Calculated properties

r²SCAN predicts that chlorine solute at the Σ3[1-10](111) symmetrical tilt grain boundary in body-centered cubic tungsten (substituted for W where the boundary is most open, one solute atom per 0.70 nm² of grain boundary) (remark: this method missed its lab check; the solute relaxes over 1 Å off that site) has an E_seg relative to a substitutional site in bulk W (negative if bound) of -2.00 eV.